First-principles data

gaseous PF4 by PBE0-D3(BJ) => shortest P-F distance (centre to ligand) 1.548 Å, longest P-F distance (centre to ligand) 1.603 Å, intrinsic atomic orbital charge on the central P 1.99 e, Bader charge on the central P 3.16 e